First-principles data

aqueous Ga-O scission with H₃PO₄ as the etching species (Ga(OH)₂(H₂O)-OGa(OH)₂(H₂O) cluster for Ga₂O₃), 1 M etchant, 3 more waters treated explicitly, bond from the metal to the incoming group forms first
functional: ωB97M-V/C-PCM//B3LYP-D4
remark: this method missed its lab check; includes the metal's uptake of water; the metal may hold too few waters; forms with a further bridge, which can be much lower, were left out
free energy of the pre-reaction complex with respect to the isolated reactants at 25 °C: -45.5 kJ/mol
free energy of the Ga–O bond-forming transition state TS1 relative to the isolated reactants at 25 °C: -30.1 kJ/mol
Gibbs free energy of the intermediate (bond intact, new non-water ligand on the metal) relative to the separated reactants at 25 °C: -63.2 kJ/mol
Gibbs free energy change ΔG on going from the separated reactants to the second TS (Ga–O scission) at 25 °C: -28.0 kJ/mol
ΔG of the product complex vs. separated reactants (25 °C): -57.7 kJ/mol

aqueous-phase Si–N bond scission by H₃PO₄ + H₃O⁺ in the SiCN model cluster Si(CH₃)₂(NH₂)-NHSiH₃, associative route in 1 M pre-associated etchant with 3 extra explicit solvent waters
functional: ωB97M-V/C-PCM//B3LYP-D4
remark: this method missed its lab check
free energy of the pre-reaction complex with respect to the isolated reactants at 25 °C: -35.4 kJ/mol
Gibbs energy change from the separated reactants to the first intermediate (adduct) at 25 °C: -30.1 kJ/mol
Gibbs free energy change from the isolated reactants to the second transition state (hydrogen transfer) at 25 °C: -12.4 kJ/mol
Gibbs free energy of the second intermediate (adduct) relative to the separated reactants at 25 °C: -55.0 kJ/mol
G_rel of the 3rd TS (Si-N bond-breaking step, T = 25 °C, zero at isolated reactants): -49.2 kJ/mol
ΔG of the product complex vs. separated reactants (25 °C): -76.9 kJ/mol

the aqueous cleavage of the Si-N bond of Si(NHSiH3)(NH2)2-NHSiH3 (a cluster model of silicon nitride) by OH⁻ with N(CH3)4⁺, 3 further explicit waters, etchant at 1 mol/L, its parts already together, associative path
functional: ωB97M-V/SMD//B3LYP-D4
remark: this method missed its lab check
free energy of the pre-reaction complex with respect to the isolated reactants at 25 °C: 25.6 kJ/mol
free energy of the Si–O bond-forming transition state TS1 relative to the isolated reactants at 25 °C: 49.5 kJ/mol
Gibbs energy change from the separated reactants to the first intermediate (adduct) at 25 °C: 25.2 kJ/mol
Gibbs free energy change from the isolated reactants to the second transition state (hydrogen transfer) at 25 °C: 54.1 kJ/mol
Gibbs free energy of the second intermediate (adduct) relative to the separated reactants at 25 °C: 51.0 kJ/mol
Gibbs free energy of the third intermediate (adduct) relative to the separated reactants at 25 °C: 44.9 kJ/mol

the aqueous cleavage of the Si-O bond of SiF3-OSiH3 (a cluster model of SiO2) by water, 2 further explicit waters, in pure water, associative path
functional: ωB97M-V/C-PCM//B3LYP-D4
remark: this method missed its lab check
free energy of the pre-reaction complex with respect to the isolated reactants at 25 °C: 21.7 kJ/mol
Gibbs energy change from the separated reactants to the first intermediate (adduct) at 25 °C: 14.6 kJ/mol
Gibbs free energy change from the isolated reactants to the second transition state (hydrogen transfer) at 25 °C: 35.2 kJ/mol
Gibbs free energy of the second intermediate (adduct) relative to the separated reactants at 25 °C: 28.8 kJ/mol
TS3 free energy referenced to the free reactants (H transfer, 25 °C): 33.4 kJ/mol
Gibbs free energy of the third intermediate (adduct) relative to the separated reactants at 25 °C: 30.2 kJ/mol

aqueous SiF₃-OSi(OH)₃ + H₂O₂ reaction (Si–O cleaved, etchant O–O bond preserved, SiO₂ cluster model), with 3 extra explicit water molecules and 1 M etchant, via an associative route
functional: LC-ωPBE-D3(BJ)/SMD//B3LYP-D4
remark: this method missed its lab check
free energy of the pre-reaction complex with respect to the isolated reactants at 25 °C: 20.2 kJ/mol
Gibbs free energy of the first transition state (Si-O bond formation and H transfer) relative to the separated reactants at 25 °C: 29.0 kJ/mol
Gibbs energy change from the separated reactants to the first intermediate (adduct) at 25 °C: 23.1 kJ/mol
free energy of the second transition state (formation of the Si–O bond) relative to the isolated reactants at 25 °C: 57.9 kJ/mol
Gibbs free energy of the second intermediate (adduct) relative to the separated reactants at 25 °C: 42.7 kJ/mol
TS3 free energy referenced to the free reactants (H transfer, 25 °C): 48.2 kJ/mol

H₂O₂ cleavage of the Ga-N bond in Ga(OH)₂(H₂O)-NHGa(OH)₂(H₂O), a cluster model of GaN, in aqueous solution, with the O-O bond of H₂O₂ left intact, 1 M etchant, 3 more waters treated explicitly, bond from the metal to the incoming group forms first
functional: LC-ωPBE-D3(BJ)/SMD//B3LYP-D4
remark: this method missed its lab check; includes the metal's uptake of water; the metal may hold too few waters; forms with a further bridge, which can be much lower, were left out
free energy of the pre-reaction complex with respect to the isolated reactants at 25 °C: -8.7 kJ/mol
Gibbs free energy of the intermediate (bond intact, new non-water ligand on the metal) relative to the separated reactants at 25 °C: -0.4 kJ/mol
ΔG of the product complex vs. separated reactants (25 °C): -7.8 kJ/mol

aqueous-phase Al–N bond scission by HF + H₃O⁺ in the AlN model cluster AlCl₂(H₂O)-NHAl(OH)₂(H₂O), 3 extra explicit H2O, [preassociated etchant] = 1 M, via initial coordination of the entering group to the metal
functional: r²SCAN-D4/SMD//B3LYP-D4
remark: this method missed its lab check; includes the metal's uptake of water; the metal may hold too few waters; forms with a further bridge, which can be much lower, were left out
free energy of the pre-reaction complex with respect to the isolated reactants at 25 °C: -63.6 kJ/mol
free energy of the Al–F bond-forming transition state TS1 relative to the isolated reactants at 25 °C: -40.1 kJ/mol
Gibbs free energy of the intermediate (bond intact, new non-water ligand on the metal) relative to the separated reactants at 25 °C: -81.8 kJ/mol
Gibbs free energy change ΔG on going from the separated reactants to the second TS (Al–N scission) at 25 °C: -25.3 kJ/mol
ΔG of the product complex vs. separated reactants (25 °C): -138.1 kJ/mol

the aqueous oxidation of the Ge-H bond of Ge(GeH3)(SiH3)2-H (a cluster model of SiGe) by HO2⁻, 3 further explicit waters, etchant at 1 mol/L, one-step oxidation
functional: r²SCAN-D4/SMD//B3LYP-D4
remark: this method missed its lab check
free energy of the pre-reaction complex with respect to the isolated reactants at 25 °C: 17.7 kJ/mol
ΔG(separated reactants → TS, 25 °C) for concerted formation of Ge–O and H–O and cleavage of Ge–H and O–O: 74.3 kJ/mol
ΔG of the product complex vs. separated reactants (25 °C): -331.7 kJ/mol

wet-etch step in which aqueous NH₂O⁻ cleaves SiF₃-H at the Si-H bond, with 3 extra explicit water molecules and 1 M etchant, via an associative route
functional: DLPNO-CCSD(T)/CBS//B3LYP-D4 plus ωB97M-V/SMD solvation
remark: this method missed its lab check
free energy of the pre-reaction complex with respect to the isolated reactants at 25 °C: 37.5 kJ/mol
Gibbs energy change from the separated reactants to the first intermediate (adduct) at 25 °C: -67.6 kJ/mol
free energy of the second transition state (formation of the Si–O bond) relative to the isolated reactants at 25 °C: -46.9 kJ/mol
Gibbs free energy of the second intermediate (adduct) relative to the separated reactants at 25 °C: -42.5 kJ/mol
TS3 free energy referenced to the free reactants (H transfer, 25 °C): -38.4 kJ/mol
Gibbs free energy of the third intermediate (adduct) relative to the separated reactants at 25 °C: -57.6 kJ/mol

the aqueous cleavage of the Si-O bond of Si(OH)F2-OSiH3 (a cluster model of SiO2) by H3PO4 with H3O⁺, 3 further explicit waters, etchant at 1 mol/L, its parts already together, associative path
functional: LC-ωPBE-D3(BJ)/SMD//B3LYP-D4
remark: this method missed its lab check
free energy of the pre-reaction complex with respect to the isolated reactants at 25 °C: 27.5 kJ/mol
free energy of the Si–O bond-forming transition state TS1 relative to the isolated reactants at 25 °C: 45.5 kJ/mol
Gibbs energy change from the separated reactants to the first intermediate (adduct) at 25 °C: 34.1 kJ/mol
Gibbs free energy change from the isolated reactants to the second transition state (hydrogen transfer) at 25 °C: 58.1 kJ/mol
Gibbs free energy of the second intermediate (adduct) relative to the separated reactants at 25 °C: 58.4 kJ/mol
G_rel of the 3rd TS (Si-O bond-breaking step, T = 25 °C, zero at isolated reactants): 64.9 kJ/mol

the aqueous oxidation of the Si-Si bond of SiH2(OH)-SiH3 (a cluster model of silicon) by peracetic acid with HF, 3 further explicit waters, etchant at 1 mol/L, its parts already together, multistep oxidation
functional: ωB97M-V/SMD//B3LYP-D4
remark: this method missed its lab check
free energy of the pre-reaction complex with respect to the isolated reactants at 25 °C: 25.8 kJ/mol
Gibbs free energy of the first transition state (Si-O bond formation and H transfer) relative to the separated reactants at 25 °C: 68.8 kJ/mol
Gibbs free energy of the intermediate (adduct) relative to the separated reactants at 25 °C: 67.0 kJ/mol
Gibbs free energy of TS2 (Si–O bond formation, Si–Si and O–O bond cleavage, 3 H transfers) relative to the separated reactants at 25 °C: 85.7 kJ/mol
ΔG of the product complex vs. separated reactants (25 °C): -522.0 kJ/mol

aqueous Si-Si bond cleavage of SiF₂-Si by HF₂⁻ plus NH₄⁺, ten-atom silicon cage capped with H, edge site, as on the (100) face (cluster model), associative route in 1 M pre-associated etchant with 3 extra explicit solvent waters
functional: LC-ωPBE-D3(BJ)/SMD//B3LYP-D4
remark: this method missed its lab check
free energy of the pre-reaction complex with respect to the isolated reactants at 25 °C: 24.9 kJ/mol
free energy of the Si–F bond-forming transition state TS1 relative to the isolated reactants at 25 °C: 28.3 kJ/mol
Gibbs energy change from the separated reactants to the first intermediate (adduct) at 25 °C: 7.0 kJ/mol
Gibbs free energy change at 25 °C from the separated reactants to the second intermediate, with the bond broken and a new group bonded to the central atom: 61.1 kJ/mol
TS3 free energy relative to the reactants at infinite separation (Si-O bond-forming step with H transfer, T = 25 °C): 69.1 kJ/mol
ΔG of the product complex vs. separated reactants (25 °C): -103.1 kJ/mol

hydrolysis of the Al–N bond in the AlN cluster model Al(NH₂)₂(NH₃)-NHAl(NH₂)₂(NH₃) by H2O in aqueous solution, hydrolyzed in pure water, 3 more waters included explicitly
functional: PBE0-D3(BJ)/SMD//B3LYP-D4
remark: this method missed its lab check; includes the metal's uptake of water; the metal may hold too few waters; forms with a further bridge, which can be much lower, were left out
free energy of the pre-reaction complex with respect to the isolated reactants at 25 °C: -186.2 kJ/mol
Gibbs energy of the activated complex for aluminum–nitrogen bond rupture minus that of the isolated reactants at 25 °C: -153.8 kJ/mol
ΔG of the product complex vs. separated reactants (25 °C): -201.8 kJ/mol

Si–H oxidation in Si(SiH₃)₃–H (Si model cluster) by HO₂⁻(aq), 2 extra explicit H2O, [etchant] = 1 M, multistep oxidation pathway
functional: PBE0-D3(BJ)/SMD//B3LYP-D4
remark: this method missed its lab check
free energy of the pre-reaction complex with respect to the isolated reactants at 25 °C: 34.9 kJ/mol
free energy of the Si–O bond-forming transition state TS1 relative to the isolated reactants at 25 °C: 40.7 kJ/mol
Gibbs free energy of the intermediate (adduct) relative to the separated reactants at 25 °C: 34.8 kJ/mol
ΔG‡ of TS2 for H transfer with O–H formation, Si–H cleavage and O–O cleavage at 25 °C, measured from the separated reactants: 81.4 kJ/mol
ΔG of the product complex vs. separated reactants (25 °C): -401.1 kJ/mol

scission of the Si-N bond of SiF₃-N(SiH₃)₂ (a Si3N4 model cluster) by OH⁻ in aqueous solution, with 4 extra explicit water molecules and 1 M etchant, via an associative route
functional: PBE0-D3(BJ)/SMD//B3LYP-D4
remark: this method missed its lab check
free energy of the pre-reaction complex with respect to the isolated reactants at 25 °C: 37.2 kJ/mol
Gibbs free energy of TS2 (2 H transfers) relative to the separated reactants at 25 °C: 1.5 kJ/mol
Gibbs free energy of the second intermediate (adduct) relative to the separated reactants at 25 °C: -75.1 kJ/mol
G_rel of TS3 (breaking Si···N bond, 2 H transfers, zero at separated reactants, 25 °C): -1.5 kJ/mol
ΔG of the product complex vs. separated reactants (25 °C): -88.8 kJ/mol

the aqueous oxidation of the Si-Si bond of SiH2F-SiH3 (a cluster model of silicon) by H2O2 with HCl, 3 further explicit waters, etchant at 1 mol/L, its parts already together, one-step oxidation
functional: r²SCAN-D4/SMD//B3LYP-D4
remark: this method missed its lab check
free energy of the pre-reaction complex with respect to the isolated reactants at 25 °C: 23.0 kJ/mol
Gibbs energy of the transition state relative to the separated reactants (3 Si-O bonds form, Si-Si breaks, O-O breaks and 2 H transfers, 25 °C): 55.8 kJ/mol
ΔG of the product complex vs. separated reactants (25 °C): -508.9 kJ/mol